We ran DFT (r2SCAN) on the (010) surface of Cs2BeO2 (C2/m, no. 12) (11.7 Å thick film) and found that its electron affinity is 0.66 eV.
We ran DFT-PBEsol on Fe5Co3 (I4/mmm, no. 139) and found that its mean density of states in a window of roughly ±0.2 eV centred on E_F is 0.475 states/eV per atom, its spin polarisation near the Fermi level is -32.76 % and its highest spin magnetic moment among all atomic sites is 2.708 Bohr magnetons.
We ran hybrid DFT (HSE06) on S incorporated on the Se sublattice in Nb5Se4 (I4/m, no. 87) (1 in every 12 substituted) and found that its ΔE_sub is -0.40 eV.
We ran r²SCAN+D3(BJ)-ATM on the (010) surface of Cu5P2 (Ibam, no. 72) (11.1 Å thick film) and found that its work function Φ is 4.53 eV.
When antiperovskite Sc3InN is calculated with PBEsol+SOC, the mean density of states in a window of roughly ±0.4 eV centred on E_F is 0.469 states/eV per atom.
When the (110) surface of Hf3Ni2Si4 (C2/m, no. 12) (10.7 Å thick film) is calculated with HISS+SOC, the work function Φ is 3.74 eV.
When Hf at a substitutional site in α-elemental tin (Fd-3m, no. 227) (1 in every 32 substituted) is calculated with DFT (r2SCAN), the mean density of states in a window of roughly ±0.4 eV centred on E_F is 0.075 states/eV per atom.
We ran hybrid DFT (HSE06) on TiPt3Ag2 (P2/m, no. 10) and found that its cell volume per atom is 15.8 A^3/atom.
We ran hybrid DFT (HSE06) on Sc2InN (P63/mmc, no. 194) and found that its mean density of states in a window of roughly ±0.2 eV centred on E_F is 0.443 states/eV per atom.
When the (010) surface of Sc3TeSe (P21/m, no. 11) (3.9 Å thick film) is calculated with DFT-PBEsol, the γ_surf is 0.92 J m⁻².
When the (110) surface of Y5Te (P4/mmm, no. 123) (10.7 Å thick film) is calculated with r²SCAN+D3(BJ), the γ_surf is 1.05 J m⁻².
When Be incorporated on the Si sublattice in SrSi2-type barium silicide (6.25% Be substitution) is calculated with DFT (r2SCAN) (remark: doubtful: the moment doesn't fit the electron count, so bands are partly filled on this k-mesh), the net spin magnetisation per cell is 0.889 Bohr magnetons and the highest spin magnetic moment among all atomic sites is 0.161 Bohr magnetons.
When a neutral Ta interstitial in TiTa2VC3 (R3m, no. 160) (relative to the pure elements, supercell of 28 atoms) is calculated with MS-PBEl (remark: doubtful: it includes the strain energy of another functional's geometry), the defect formation enthalpy ΔH_f is 5.40 eV.
When Sb substituting for Cd (next to 4 Te) in Cd4STe3 (Pmm2) (1 in 16) is calculated with rMS-RPBEl (remark: doubtful: the moment doesn't fit the electron count, so bands are partly filled on this k-mesh), the net spin magnetisation per cell is 0.749 Bohr magnetons and the highest spin magnetic moment among all atomic sites is 0.178 Bohr magnetons.
When Ni incorporated on the Cu sublattice (site 2 of 3) in eta2-AlCu (1 in every 15 substituted) is calculated with DFT-PBEsol, the mean density of states in a window of roughly ±0.4 eV centred on E_F is 0.206 states/eV per atom.
We ran r²SCAN+SOC on a neutral Ba interstitial in Na16Ba6N (Im-3m) (46-atom cell) and found that its mean density of states in a window of roughly ±0.4 eV centred on E_F is 0.747 states/eV per atom.